Calculated properties

| Formula | Space group | System | Theory | Remark | Result |
|---|---|---|---|---|---|
| monoclinic hafnium dioxide | #14 | complex of an O vacancy and a Sc substitutional on Hf (VO–ScHf), charge state +1, at the O site coordinated by 3 Hf at 2.04–2.14 Å | r2SCAN | such values missed their lab check | O 1s E_B(defective) − E_B(pristine) in the initial-state picture for an atom 2.0 Å from the defect centre 0.29 eV; O 1s E_B(defective) − E_B(pristine) in the initial-state picture for an atom 2.1 Å from the defect centre -0.01 eV; O 1s E_B(defective) − E_B(pristine) in the initial-state picture for an atom 2.3 Å from the defect centre 0.01 eV; O 1s E_B(defective) − E_B(pristine) in the initial-state picture for an atom 2.4 Å from the defect centre 0.02 eV; O 1s E_B(defective) − E_B(pristine) in the initial-state picture for an atom 2.9 Å from the defect centre 0.47 eV; O 1s E_B(defective) − E_B(pristine) in the initial-state picture for an atom 3.0 Å from the defect centre 0.12 eV |
| ordered Hf₀.₅Zr₀.₅O₂ | #7 | complex of the H interstitial and an Y substitutional on Hf (Hᵢ–Y_Hf), polar orthorhombic, layer-by-layer Hf/Zr ordering on (001), defect charge -2 | r2SCAN | such values missed their lab check | O 1s E_B(defective) − E_B(pristine) in the initial-state picture for an atom 4.2 Å from the defect centre -0.44 eV |